Calculated properties

r²SCAN+rVV10 predicts that one Kr atom in hydrogenated amorphous silicon nitride (SiN:H) with 20% H (modelled as Si44N62H26) (at one cell's lowest site, centred 0.73 Å from the nearest atom of the undisturbed glass, closest contact Kr to H 2.29 Å, at rest) (remark: the glass is a bond-switching model) has a Bader charge on Kr of 0.00 e, a Δr_max of the host atoms of 3.91 Å, a strain energy E_strain of the host glass of 0.29 eV and a residual deformation energy of the host after guest removal of 0.13 eV.

r²SCAN+rVV10 predicts that one Kr atom in porous organosilicate glass (SiCOH) with a CH3:Si ratio of 2:3 (Si27C18O45H54 model) (TS geometry at one supercell's bottleneck, centred 2.56 Å from the nearest atom of the empty host, with a closest Kr–H contact of 2.92 Å) (remark: the glass is a bond-switching model) has a Bader charge on Kr of 0.01 e, a Δr_max of the host atoms of 0.37 Å and a strain energy E_strain of the host glass of 0.05 eV.

r²SCAN+rVV10 predicts that one Kr atom in hydrogenated amorphous silicon carbonitride (SiCN:H) with 21% H (modelled as Si46N32C26H28) (at one cell's lowest site, centred 2.36 Å from the nearest atom of the undisturbed glass, closest contact Kr to H 2.42 Å, at rest) (remark: the glass is a bond-switching model; bonds of the glass change; counted from a lower form of the glass) has a Bader charge on Kr of 0.01 e, a Δr_max of the host atoms of 0.57 Å and a strain energy E_strain of the host glass of 0.01 eV.

r²SCAN+rVV10 predicts that one Kr atom in amorphous SiO2 (at one cell's bottleneck, in a ring of 8 Si and 8 O atoms, centred 2.05 Å from the nearest atom of the undisturbed glass, closest contact Kr to O 2.69 Å, at the transition state) (remark: a learned potential made the glass) has a Bader charge on Kr of 0.02 e, a Δr_max of the host atoms of 0.71 Å and a strain energy E_strain of the host glass of 0.91 eV.